Relaxed structures from a DFT study of these cases:
- an O vacancy with added 2 H near the interface of amorphous HfO2 on amorphous SiO2
- an O vacancy near the interface of amorphous HfO2 on amorphous SiO2

They can include metastable forms and reference structures, such as a clean host or a free molecule. Learned potentials proposed many of the starting structures, and made any amorphous part.

A periodic cell (H2Hf40O149Si35, charge -2), relaxed in r2SCAN:
226
Lattice="11 0 0 0 11 0 0 0 24.3671" pbc="T T T"
O 7.014 3.67 0.063
Si 7.955 2.34 0.183
Hf 8.028 7.315 0.177
Hf 3.317 10.781 0.192
O 1.227 3.208 0.556
O 0.787 8.73 0.606
O 6.967 1.238 0.905
Hf 4.307 7.614 0.879
O 9.281 2.762 1.054
O 1.626 0.275 1.18
Hf 10.561 4.575 1.154
O 6.229 7.984 1.204
O 9.002 8.681 1.416
Hf 10.792 10.44 1.421
O 8.708 5.764 1.461
Hf 7.226 10.072 1.483
O 3.944 0.908 1.856
O 3.466 9.299 1.856
O 8.942 0.127 1.991
Hf 2.152 2.059 2.123
O 0.619 5.845 2.271
O 3.422 6.708 2.429
O 4.122 3.381 2.513
Hf 5.612 1.965 2.713
O 0.106 1.28 2.798
O 5.814 10.81 2.941
O 7.362 2.971 2.981
O 0.176 9.155 3.011
Hf 9.218 1.852 3.154
O 9.806 4.08 3.214
Hf 1.6 7.632 3.194
Hf 7.899 4.945 3.258
O 7.498 9.139 3.303
O 1.422 3.386 3.421
Hf 9.3 8.296 3.441
Hf 3.727 10.448 3.51
O 5.98 5.466 3.613
Hf 4.015 5.105 3.65
O 2.474 0.95 3.929
Hf 0.37 4.978 4.335
O 8.345 6.665 4.273
O 8.201 0.573 4.417
O 10.927 7.134 4.412
O 2.796 8.729 4.404
O 2.178 5.982 4.534
O 5.3 1.696 4.639
Hf 6.675 10.101 4.886
Hf 1.151 1.951 5.122
O 10.046 2.305 5.163
O 4.676 10.181 5.248
O 3.862 3.874 5.265
O 9.214 9.105 5.326
O 6.153 8.157 5.444
O 7.701 4.431 5.456
O 4.469 6.285 5.513
O 1.296 3.895 5.795
Hf 6.572 6.204 5.771
O 0.309 0.163 5.853
O 10.175 5.342 6.001
Hf 4.122 8.336 6.098
Hf 9.228 0.268 6.174
Hf 9.915 7.374 6.267
Hf 4.432 2.253 6.376
Hf 9.2 3.605 6.629
Hf 2.776 5.175 6.558
O 2.456 1.612 6.668
O 7.241 10.696 6.731
O 8.102 6.876 7.034
O 0.479 8.249 7.11
O 8.425 1.835 7.184
O 2.75 9.509 7.335
O 3.332 6.955 7.527
O 5.922 2.901 7.632
Hf 0.903 10.324 7.568
O 4.816 0.648 7.656
O 1.219 5.707 7.842
O 9.76 10.254 7.847
O 0.074 3.244 7.911
O 3.461 3.778 7.865
O 5.934 5.828 7.923
O 5.128 8.756 7.853
Hf 6.781 1.044 8.279
O 8.819 4.317 8.481
Hf 1.717 7.555 8.635
O 0.4 0.895 8.741
Hf 1.914 2.297 8.707
H 2.519 0.352 8.912
Hf 7.812 6.08 8.908
Hf 4.111 10.231 8.889
Hf 10.89 4.758 9.158
O 9.824 6.631 9.154
Hf 5.06 3.923 9.328
Hf 4.92 7.319 9.285
H 3.759 2.177 9.513
O 6.211 10.435 9.531
O 0.517 9.142 9.574
O 8.398 1.238 9.689
O 3.242 8.446 9.678
O 6.915 7.59 9.823
O 3.953 5.71 9.93
Hf 9.98 10.96 9.869
O 6.001 2.221 10.144
O 1.514 3.855 10.102
O 6.868 4.66 10.148
O 1.145 6.435 10.337
Hf 8.058 3.027 10.631
O 9.057 9.275 10.668
O 10.012 3.614 10.766
Hf 10.482 7.758 10.805
Hf 7.057 9.358 10.981
O 4.011 10.689 11.091
O 3.961 3.749 11.319
O 5.105 8.39 11.289
Hf 4.11 1.771 11.447
O 10.635 0.848 11.461
Hf 2.588 5.243 11.486
Hf 0.672 2.502 11.583
O 9.019 6.648 11.772
Si 4.187 9.445 12.146
O 7.304 10.921 12.156
O 7.766 2.517 12.46
O 0.456 7.736 12.501
O 2.423 1.6 12.603
O 1.176 4.302 12.749
O 2.808 9.12 12.918
Si 6.948 1.232 13.033
O 5.369 1.561 12.965
O 7.297 8.175 12.952
O 3.461 6.163 13.054
Si 8.446 7.002 13.221
O 5.226 9.741 13.4
O 0.413 2.362 13.861
Si 1.69 1.382 14.033
O 7.744 5.792 14.03
Si 0.14 7.327 14.028
Si 6.225 8.695 14.115
O 9.546 7.666 14.212
O 1.233 10.848 14.189
O 9.6 3.994 14.28
Si 0.268 4.151 14.27
Si 2.062 9.468 14.331
Si 4.31 6.155 14.414
O 0.394 5.822 14.453
O 5.42 7.364 14.518
O 7.445 0.961 14.566
O 4.979 4.675 14.61
O 1.076 8.331 14.891
O 2.745 1.834 15.137
Si 8.412 4.732 15.076
O 7.156 9.418 15.233
O 3.186 9.694 15.469
O 7.179 3.85 15.711
Si 7.769 10.88 15.692
O 3.476 6.398 15.806
O 0.721 3.858 15.855
Si 5.571 3.936 15.937
O 9.34 10.948 16.147
O 4.951 2.468 16.278
O 9.087 5.492 16.346
Si 3.438 1.973 16.576
O 0.413 1.417 16.922
Si 3.431 10.011 17.019
O 7.055 0.246 17.096
Si 0.94 2.969 17.16
O 5.038 4.811 17.219
Si 4.17 6.186 17.256
O 4.977 9.771 17.286
O 3.26 0.576 17.359
Si 10.067 0.65 17.425
O 2.543 3.001 17.454
O 5.275 7.306 17.61
Si 8.954 5.714 17.926
O 2.542 9.05 17.958
Si 6.224 10.317 18.096
O 9.187 1.802 18.185
O 7.643 6.536 18.253
O 3.039 6.418 18.399
O 0.186 3.457 18.524
O 10.226 6.533 18.493
O 7.002 8.993 18.612
O 10.362 10.547 18.585
O 8.734 4.322 18.709
Si 6.458 7.473 18.685
Si 9.69 3.084 19.047
Si 2.63 7.861 19.057
O 5.879 0.197 19.401
O 1.202 7.701 19.737
Si 10.676 7.233 19.874
Si 9.836 10.185 20.083
O 5.964 7.062 20.175
O 3.698 8.336 20.196
O 9.819 8.573 20.212
O 8.346 10.749 20.338
Si 6.919 0.449 20.608
O 9.587 2.817 20.654
O 7.105 2.035 20.77
O 10.507 6.164 21.087
Si 4.728 7.495 21.133
O 10.801 10.883 21.184
Si 8.266 2.794 21.605
O 3.891 6.224 21.674
O 6.259 10.857 21.945
O 7.732 4.273 21.965
O 5.368 8.413 22.32
Si 0.35 0.306 22.646
O 0.913 1.847 22.595
O 5.157 4.197 22.681
Si 10.649 6.543 22.669
O 1.005 7.489 22.662
O 2.545 4.087 22.757
Si 3.827 5.111 22.871
O 1.651 10.258 22.925
O 8.463 2.001 23.02
Si 6.126 9.675 23.013
Si 6.652 4.605 23.144
O 9.39 7.394 23.143
Si 1.956 2.748 23.483
O 6.758 6.137 23.546
Si 1.547 8.684 23.576
O 10.761 5.281 23.684
O 3.152 8.637 23.834
O 7.507 9.313 23.767
O 10.378 0.006 23.87
O 3.138 1.725 23.909
O 3.881 5.926 24.253
O 5.275 10.24 24.287

A periodic cell (H2Hf40O149Si35, charge -2), relaxed in r2SCAN:
226
Lattice="11 0 0 0 11 0 0 0 24.3671" pbc="T T T"
O 7.016 3.636 0.063
Si 7.987 2.328 0.178
Hf 8.046 7.303 0.193
Hf 3.35 10.773 0.206
O 1.22 3.245 0.531
O 0.817 8.771 0.596
O 7.043 1.208 0.922
Hf 4.332 7.601 0.886
O 9.305 2.759 1.054
O 1.684 0.306 1.228
Hf 10.585 4.583 1.165
O 6.248 7.988 1.219
O 9.02 8.649 1.441
Hf 10.868 10.468 1.433
O 8.71 5.738 1.454
Hf 7.275 10.061 1.504
O 4.05 0.898 1.825
O 3.501 9.306 1.855
O 9.014 0.099 2.029
Hf 2.3 2.139 2.042
O 0.608 5.904 2.272
O 3.458 6.704 2.447
O 4.168 3.373 2.498
O 0.148 1.38 2.842
Hf 5.664 1.949 2.751
O 7.391 2.985 2.992
O 0.224 9.164 3.006
O 5.887 10.804 2.96
Hf 9.22 1.859 3.135
O 9.836 4.085 3.217
Hf 1.653 7.654 3.211
O 1.512 3.483 3.324
Hf 7.918 4.968 3.268
O 7.541 9.113 3.328
Hf 9.363 8.318 3.467
Hf 3.804 10.464 3.502
O 5.994 5.458 3.64
Hf 4.02 5.085 3.686
O 2.56 1.003 3.849
Hf 0.387 5.027 4.31
O 8.445 6.66 4.273
O 8.181 0.584 4.415
O 2.825 8.763 4.405
O 10.993 7.179 4.462
O 2.209 6.004 4.553
O 5.254 1.696 4.652
Hf 1.1 1.975 4.905
Hf 6.77 10.023 4.946
O 9.993 2.299 5.166
O 4.779 10.106 5.205
O 3.796 3.84 5.273
O 0.252 0.113 5.415
O 9.216 9.102 5.394
O 7.712 4.429 5.451
O 6.225 8.079 5.484
O 4.492 6.208 5.575
O 1.254 3.874 5.737
Hf 6.578 6.131 5.839
O 10.17 5.333 5.966
Hf 9.244 0.375 6.144
Hf 4.189 8.28 6.099
Hf 9.917 7.336 6.282
Hf 4.328 2.207 6.387
O 2.267 1.463 6.556
Hf 9.209 3.611 6.631
Hf 2.731 5.145 6.598
O 7.421 10.601 6.811
Hf 1.123 10.399 7.042
O 8.315 1.891 7.144
O 8.118 6.831 7.074
O 0.424 8.386 7.121
O 2.863 9.481 7.146
O 4.864 0.55 7.489
O 3.258 6.952 7.531
O 5.827 2.891 7.583
O 1.116 5.744 7.795
O 0.045 3.156 7.874
O 3.384 3.717 7.904
O 5.106 8.772 7.862
O 10.34 10.978 7.862
O 5.933 5.776 7.973
Hf 6.742 1.036 8.28
O 8.826 4.311 8.488
Hf 1.781 2.166 8.74
Hf 1.625 7.598 8.658
O 1.968 0.146 8.764
Hf 3.925 10.342 8.839
Hf 7.812 6.088 8.985
Hf 10.882 4.71 9.15
O 9.826 6.607 9.16
Hf 5.115 4.002 9.277
Hf 4.87 7.402 9.312
H 3.757 1.589 9.414
O 3.164 8.515 9.623
O 6.087 10.492 9.563
O 8.457 1.138 9.681
O 0.406 9.077 9.703
O 6.883 7.629 9.809
O 3.962 5.748 9.937
Hf 10.214 10.943 9.937
O 6.024 2.243 10.041
O 1.518 3.848 10.064
O 6.895 4.647 10.17
O 1.127 6.405 10.325
H 2.101 1.652 10.528
Hf 8.077 2.952 10.582
O 9.021 9.314 10.629
O 9.979 3.647 10.806
Hf 10.405 7.727 10.84
Hf 7.034 9.412 10.947
O 3.935 3.653 11.08
O 3.873 10.668 11.129
O 5.047 8.398 11.28
Hf 2.543 5.181 11.428
Hf 4.095 1.71 11.453
Hf 0.586 2.443 11.499
O 10.647 0.725 11.649
O 8.897 6.625 11.751
Si 4.121 9.421 12.158
O 7.28 10.907 12.192
O 7.788 2.492 12.425
O 0.418 7.693 12.504
O 2.423 1.694 12.634
O 1.12 4.276 12.702
O 5.383 1.597 12.926
O 7.247 8.19 12.941
Si 6.958 1.238 13.034
O 3.454 6.066 13.017
O 2.768 9.045 12.956
Si 8.367 6.99 13.215
O 5.167 9.758 13.395
O 0.357 2.363 13.902
Si 1.655 1.414 14.037
Si 0.097 7.307 14.031
O 7.674 5.792 14.05
Si 6.173 8.708 14.098
O 9.496 7.629 14.191
O 1.243 10.863 14.163
O 9.563 4.019 14.261
Si 0.238 4.136 14.251
Si 2.018 9.46 14.348
O 0.392 5.808 14.444
Si 4.286 6.127 14.386
O 5.363 7.369 14.476
O 7.423 0.988 14.577
O 4.977 4.66 14.613
O 0.995 8.348 14.896
Si 8.383 4.738 15.079
O 2.711 1.844 15.152
O 7.098 9.436 15.222
O 3.134 9.678 15.498
O 7.166 3.841 15.73
Si 7.725 10.889 15.694
O 3.46 6.38 15.787
O 0.684 3.87 15.854
Si 5.557 3.929 15.947
O 9.293 10.939 16.166
O 4.927 2.465 16.288
O 9.071 5.498 16.344
Si 3.409 1.984 16.585
O 0.382 1.422 16.914
Si 3.386 10.021 17.041
O 6.993 0.265 17.085
Si 0.913 2.977 17.15
O 5.022 4.809 17.223
Si 4.17 6.194 17.234
O 4.926 9.77 17.333
O 3.228 0.588 17.37
Si 10.043 0.652 17.427
O 2.514 3.013 17.458
O 5.298 7.302 17.559
Si 8.954 5.714 17.925
O 2.494 9.072 17.99
Si 6.192 10.33 18.102
O 9.161 1.798 18.194
O 7.665 6.564 18.262
O 3.058 6.448 18.391
O 0.163 3.46 18.518
O 10.238 6.513 18.498
O 6.993 9.011 18.592
O 10.366 10.556 18.587
O 8.713 4.324 18.707
Si 6.458 7.486 18.657
Si 9.672 3.087 19.042
Si 2.625 7.872 19.069
O 5.88 0.203 19.42
O 1.21 7.673 19.761
Si 10.678 7.222 19.878
O 5.953 7.075 20.143
Si 9.848 10.183 20.084
O 3.695 8.354 20.206
O 9.828 8.571 20.203
O 8.36 10.751 20.341
Si 6.935 0.453 20.613
O 9.592 2.826 20.652
O 7.116 2.039 20.778
O 10.503 6.165 21.1
Si 4.739 7.51 21.125
O 10.815 10.87 21.194
Si 8.279 2.8 21.608
O 3.91 6.237 21.675
O 7.744 4.275 21.98
O 6.291 10.862 21.959
O 5.403 8.414 22.311
Si 0.384 0.314 22.64
O 0.962 1.848 22.568
O 2.559 4.098 22.733
O 5.166 4.197 22.683
Si 10.655 6.554 22.676
O 1.011 7.503 22.665
Si 3.841 5.12 22.865
O 1.694 10.273 22.922
O 8.496 1.999 23.016
Si 6.157 9.674 23.018
O 9.394 7.404 23.149
Si 6.66 4.594 23.159
Si 1.96 2.777 23.474
O 6.76 6.122 23.578
Si 1.575 8.696 23.567
O 10.773 5.297 23.696
O 3.178 8.632 23.839
O 7.53 9.31 23.785
O 10.433 0.04 23.887
O 3.129 1.788 24.014
O 3.884 5.923 24.255
O 5.294 10.242 24.279

A periodic cell (H2Hf40O149Si35, charge +2), relaxed in r2SCAN:
226
Lattice="11 0 0 0 11 0 0 0 24.3671" pbc="T T T"
O 7.014 3.686 0.118
Si 7.978 2.37 0.209
Hf 8.03 7.376 0.16
Hf 3.329 10.784 0.192
O 1.212 3.27 0.577
O 0.892 8.696 0.75
Hf 4.351 7.61 0.857
O 7 1.263 0.961
O 9.3 2.781 1.111
Hf 10.58 4.591 1.127
O 1.659 0.296 1.312
O 6.252 8.059 1.274
O 8.72 5.778 1.419
O 8.991 8.687 1.494
Hf 7.224 10.081 1.508
Hf 10.83 10.46 1.483
O 3.504 9.317 1.813
O 3.984 0.934 1.862
O 8.971 0.134 2.044
Hf 2.247 2.132 2.071
O 0.625 5.853 2.292
O 3.394 6.723 2.409
O 4.123 3.396 2.536
Hf 5.643 1.977 2.676
O 5.798 10.841 2.943
O 0.095 1.271 3.008
O 7.346 3.038 2.976
Hf 9.202 1.881 3.149
Hf 7.884 4.993 3.11
Hf 1.54 7.634 3.107
O 0.161 9.188 3.1
O 9.767 4.13 3.245
O 1.419 3.409 3.411
O 7.506 9.243 3.419
Hf 3.69 10.469 3.438
O 5.958 5.572 3.531
Hf 9.282 8.388 3.506
Hf 3.996 5.155 3.605
O 2.505 1.002 3.927
Hf 0.36 4.944 4.321
O 8.283 6.71 4.254
O 2.788 8.718 4.34
O 10.875 7.097 4.408
O 8.186 0.624 4.463
O 2.157 5.963 4.559
O 5.445 1.706 4.661
Hf 6.582 10.26 4.9
Hf 1.065 1.903 5.044
O 9.961 2.343 5.205
O 4.569 10.29 5.241
O 3.925 3.947 5.311
O 7.54 4.473 5.404
Hf 6.528 6.325 5.546
O 4.455 6.362 5.46
O 6.079 8.294 5.472
O 9.314 9.128 5.496
O 1.295 3.829 5.823
O 10.161 5.254 6.036
Hf 4.056 8.41 6.007
O 0.246 0.231 6.167
Hf 9.173 0.361 6.191
Hf 9.893 7.28 6.234
Hf 4.496 2.293 6.299
Hf 8.94 3.662 6.519
Hf 2.743 5.193 6.493
H 2.628 10.69 6.486
O 2.518 1.659 6.553
O 7.221 10.726 6.763
O 8.02 6.834 6.96
O 2.592 9.851 6.991
O 8.296 1.889 7.146
O 0.47 8.036 7.2
O 3.146 7.08 7.406
O 5.888 3.028 7.61
O 4.768 0.731 7.769
Hf 0.521 10.005 7.832
O 3.379 3.727 7.931
O 4.876 9.021 7.891
O 1.225 5.441 7.954
O 5.723 5.888 8.01
O 0.003 2.93 8.056
Hf 6.742 1.098 8.285
O 9.678 10.648 8.258
Hf 1.845 2.346 8.421
O 8.735 4.315 8.465
O 1.722 0.336 8.828
Hf 7.737 6.16 8.834
Hf 1.662 7.246 8.843
Hf 3.633 10.471 8.86
Hf 4.793 7.474 9.15
Hf 5.025 4.132 9.21
Hf 10.767 4.621 9.185
O 9.739 6.527 9.19
O 3.011 8.623 9.52
H 3.432 1.665 9.619
O 8.283 1.708 9.643
O 0.427 8.794 9.576
O 6.808 10.54 9.626
O 6.845 7.703 9.696
O 3.563 5.957 9.851
O 5.836 2.368 10.093
Hf 9.201 0.042 10.223
O 1.408 3.519 10.221
O 6.73 4.881 10.171
O 0.93 6.139 10.473
Hf 7.908 3.321 10.68
O 8.96 9.077 10.794
O 10.737 0.908 10.948
O 9.867 3.801 10.894
Hf 10.377 7.619 10.916
O 4.01 10.718 11.025
O 3.981 3.797 11.082
O 4.974 8.329 11.097
Hf 6.952 9.229 11.084
Hf 4.285 1.831 11.442
Hf 2.506 5.126 11.493
Hf 0.29 2.599 11.781
O 7.802 0.024 11.984
O 9.009 6.496 11.951
Si 4.184 9.413 12.016
O 2.369 1.819 12.28
O 7.856 2.601 12.476
O 0.463 7.808 12.533
O 5.588 1.421 12.813
O 1.009 4.319 12.916
O 2.976 8.929 12.923
Si 7.197 1.202 12.963
O 3.379 6.009 13.019
O 7.323 8.139 12.982
O 5.47 9.747 13.027
Si 8.465 7 13.366
O 0.272 1.93 13.658
Si 1.796 1.443 13.801
Si 0.154 7.56 14.092
Si 6.189 8.677 14.07
O 1.814 10.884 14.063
O 9.61 4.178 14.229
O 7.706 5.907 14.265
O 5.263 7.412 14.31
O 9.55 7.8 14.268
Si 0.215 4.524 14.388
Si 4.264 6.109 14.365
Si 2.34 9.418 14.355
O 7.585 0.866 14.485
O 5.044 4.692 14.56
O 0.467 6.092 14.634
O 2.767 2.192 14.827
O 1.103 8.567 14.908
Si 8.4 4.746 15.177
O 7.006 9.415 15.236
O 3.497 9.415 15.48
O 7.187 3.802 15.717
Si 7.678 10.857 15.727
O 0.661 3.817 15.76
O 3.457 6.363 15.754
Si 5.573 3.955 15.927
O 4.901 2.501 16.194
Si 3.358 2.039 16.335
O 9.19 10.862 16.32
O 9.163 5.376 16.446
O 3.08 0.55 16.861
O 0.275 1.427 16.86
O 6.769 0.332 16.961
Si 3.384 9.984 17.008
Si 0.853 2.947 17.106
O 5.058 4.86 17.184
Si 4.204 6.251 17.203
O 2.462 2.954 17.326
O 5.325 7.4 17.413
Si 9.995 0.651 17.505
O 4.758 9.89 17.768
O 2.38 9.08 17.892
Si 8.936 5.723 18.004
O 7.634 6.605 18.162
Si 6.18 10.444 18.164
O 9.123 1.812 18.267
O 0.118 3.493 18.448
O 3.108 6.516 18.361
O 10.207 6.55 18.535
O 7.045 9.107 18.482
Si 6.464 7.59 18.554
O 10.403 10.602 18.671
O 8.679 4.361 18.827
Si 2.601 7.926 19.029
Si 9.662 3.117 19.087
O 6.022 0.356 19.461
O 1.21 7.68 19.751
Si 10.682 7.251 19.902
O 5.924 7.203 20.036
O 3.646 8.421 20.184
Si 9.885 10.202 20.16
O 9.838 8.592 20.26
O 8.418 10.796 20.459
Si 7.022 0.558 20.692
O 9.676 2.884 20.707
O 7.199 2.143 20.851
O 10.521 6.179 21.115
Si 4.729 7.586 21.064
O 10.879 10.855 21.266
Si 8.366 2.888 21.672
O 3.959 6.286 21.66
O 6.314 10.975 22.012
O 7.834 4.359 22.08
O 5.412 8.491 22.257
O 0.949 1.86 22.648
Si 0.385 0.323 22.714
O 5.201 4.231 22.675
Si 10.658 6.57 22.678
O 0.997 7.53 22.724
O 2.582 4.118 22.755
Si 3.87 5.153 22.836
Si 6.146 9.738 23
O 8.548 2.058 23.078
O 1.687 10.281 23.065
Si 6.674 4.642 23.192
O 9.403 7.424 23.167
Si 1.966 2.812 23.501
O 6.723 6.17 23.646
O 10.777 5.305 23.695
Si 1.584 8.673 23.659
O 3.198 8.625 23.834
O 7.51 9.353 23.801
O 10.421 0.013 23.951
O 3.105 1.811 24.085
O 3.901 5.935 24.246
O 5.278 10.281 24.284

A periodic cell (H2Hf40O149Si35), relaxed in r2SCAN:
226
Lattice="11 0 0 0 11 0 0 0 24.3671" pbc="T T T"
O 7.032 3.704 0.07
Si 7.985 2.384 0.195
Hf 8.035 7.371 0.171
Hf 3.344 10.808 0.188
O 1.236 3.274 0.565
O 0.898 8.731 0.725
O 7.008 1.28 0.931
Hf 4.339 7.617 0.869
O 9.304 2.792 1.092
Hf 10.578 4.595 1.15
O 6.249 8.039 1.222
O 1.664 0.324 1.261
O 9.014 8.721 1.444
O 8.701 5.816 1.471
Hf 7.237 10.112 1.482
Hf 10.835 10.489 1.48
O 3.535 9.345 1.798
O 3.99 0.956 1.854
O 8.968 0.149 2.032
Hf 2.238 2.139 2.095
O 0.64 5.856 2.266
O 3.399 6.727 2.41
O 4.11 3.414 2.54
Hf 5.638 2.007 2.713
O 0.098 1.302 2.936
O 5.837 10.875 2.934
O 7.355 3.058 2.976
Hf 1.551 7.641 3.128
O 0.167 9.206 3.074
Hf 9.196 1.899 3.157
O 9.776 4.14 3.229
Hf 7.882 5.026 3.211
O 7.476 9.176 3.333
O 1.424 3.428 3.408
Hf 3.727 10.482 3.438
Hf 9.287 8.38 3.458
O 5.951 5.557 3.611
Hf 3.983 5.157 3.653
O 2.493 0.987 3.914
Hf 0.358 4.963 4.331
O 8.315 6.726 4.316
O 2.817 8.733 4.305
O 8.186 0.621 4.439
O 10.871 7.112 4.355
O 2.14 5.998 4.555
O 5.378 1.763 4.658
Hf 6.654 10.176 4.881
Hf 1.069 1.922 5.048
O 9.964 2.364 5.181
O 4.66 10.261 5.192
O 3.903 3.974 5.334
O 7.581 4.481 5.446
O 9.244 9.165 5.397
O 4.408 6.383 5.489
O 6.097 8.241 5.515
Hf 6.474 6.27 5.712
O 1.275 3.873 5.823
O 0.257 0.268 6.05
O 10.148 5.282 6.013
Hf 4.059 8.428 6.027
Hf 9.195 0.354 6.189
Hf 9.83 7.292 6.171
H 2.725 10.829 6.24
Hf 4.486 2.309 6.362
O 2.497 1.731 6.538
Hf 2.715 5.234 6.548
Hf 8.99 3.638 6.576
O 7.218 10.686 6.741
O 2.619 10.009 6.753
O 8.041 6.869 7.01
O 8.248 1.877 7.105
O 0.369 8.046 7.144
O 3.135 7.116 7.433
O 5.884 3.012 7.656
Hf 0.635 9.996 7.738
O 4.707 0.713 7.785
O 3.383 3.765 7.92
O 5.787 5.912 7.91
O 4.797 8.964 7.932
O 10.987 3.002 8.043
O 1.207 5.53 7.975
O 9.685 10.65 8.158
Hf 6.684 1.005 8.27
Hf 1.841 2.367 8.418
O 8.753 4.314 8.486
O 1.652 0.427 8.834
Hf 1.633 7.464 8.811
Hf 3.402 10.251 8.816
Hf 7.747 6.141 8.862
Hf 10.808 4.686 9.216
Hf 4.828 7.414 9.231
Hf 4.993 4.044 9.289
O 9.717 6.509 9.298
O 8.283 1.645 9.61
H 3.386 1.857 9.63
O 0.281 8.886 9.62
O 6.956 10.462 9.581
O 6.864 7.667 9.738
O 3.106 8.435 9.835
O 3.77 5.787 9.887
O 5.824 2.289 10.139
O 6.72 4.818 10.139
Hf 9.241 10.936 10.085
O 1.405 3.557 10.233
O 0.999 6.209 10.497
Hf 7.924 3.251 10.636
O 10.667 0.909 10.947
O 9.862 3.789 10.904
O 8.95 9.065 10.899
Hf 10.415 7.635 10.954
O 3.998 10.655 11.006
Hf 6.97 9.248 11.132
O 3.97 3.723 11.206
O 5.075 8.254 11.203
Hf 4.26 1.751 11.447
Hf 2.526 5.12 11.477
Hf 0.276 2.568 11.75
O 7.713 0.02 12.009
Si 4.166 9.352 11.991
O 9.05 6.517 12.051
O 2.323 1.718 12.272
O 7.813 2.604 12.464
O 0.451 7.891 12.606
O 5.538 1.426 12.875
O 1.016 4.296 12.911
O 2.956 8.911 12.932
Si 7.151 1.213 12.967
O 3.366 6.02 13.031
O 7.327 8.164 13.052
O 5.41 9.747 13.066
Si 8.477 7.038 13.436
O 0.238 1.931 13.657
Si 1.742 1.387 13.788
Si 0.145 7.564 14.142
Si 6.154 8.697 14.089
O 1.704 10.832 14.101
O 9.591 4.153 14.234
O 7.713 5.935 14.333
Si 0.202 4.5 14.355
Si 4.255 6.113 14.365
O 5.256 7.411 14.353
O 9.55 7.827 14.373
Si 2.32 9.39 14.355
O 7.569 0.903 14.502
O 5.039 4.697 14.564
O 0.429 6.067 14.623
O 2.737 2.116 14.817
O 1.148 8.497 14.99
Si 8.4 4.736 15.186
O 6.955 9.447 15.269
O 3.501 9.446 15.464
O 0.655 3.807 15.741
O 7.18 3.794 15.726
Si 7.661 10.88 15.724
O 3.448 6.346 15.766
Si 5.566 3.945 15.915
O 4.885 2.493 16.17
Si 3.346 2.019 16.315
O 9.182 10.861 16.309
O 9.178 5.326 16.471
O 3.088 0.549 16.908
O 0.277 1.418 16.852
O 6.791 0.355 16.994
Si 3.393 9.98 16.996
Si 0.85 2.943 17.08
O 5.054 4.837 17.189
Si 4.205 6.23 17.202
O 2.459 2.953 17.301
O 5.328 7.377 17.418
Si 9.992 0.645 17.488
O 4.778 9.87 17.737
O 2.397 9.067 17.882
Si 8.945 5.706 18.015
O 7.642 6.59 18.163
Si 6.188 10.431 18.16
O 9.127 1.81 18.255
O 0.124 3.487 18.431
O 3.115 6.499 18.369
O 10.21 6.543 18.547
Si 6.471 7.577 18.549
O 7.053 9.093 18.474
O 10.402 10.598 18.657
O 8.689 4.354 18.856
Si 2.612 7.917 19.02
Si 9.675 3.106 19.081
O 6.006 0.32 19.472
O 1.221 7.674 19.743
Si 10.693 7.247 19.91
O 5.933 7.194 20.033
O 3.659 8.424 20.166
Si 9.894 10.205 20.151
O 9.857 8.595 20.257
O 8.417 10.778 20.439
Si 7.026 0.547 20.683
O 9.701 2.857 20.696
O 7.221 2.132 20.813
O 10.531 6.183 21.126
Si 4.737 7.592 21.059
O 10.881 10.877 21.248
O 3.959 6.298 21.647
Si 8.381 2.876 21.652
O 7.844 4.351 22.023
O 6.326 10.99 22.014
O 5.418 8.515 22.23
O 0.957 1.874 22.633
O 5.217 4.247 22.633
Si 0.395 0.335 22.704
O 2.594 4.129 22.742
Si 10.659 6.582 22.694
O 1.008 7.534 22.721
Si 3.883 5.161 22.825
Si 6.155 9.746 22.997
O 1.697 10.29 23.029
O 8.553 2.058 23.058
Si 6.696 4.652 23.145
O 9.408 7.447 23.162
Si 1.985 2.815 23.494
O 6.765 6.182 23.571
Si 1.594 8.692 23.645
O 10.759 5.314 23.704
O 3.207 8.634 23.821
O 7.519 9.357 23.78
O 10.425 0.025 23.93
O 3.144 1.807 24.012
O 3.929 5.941 24.23
O 5.293 10.296 24.273
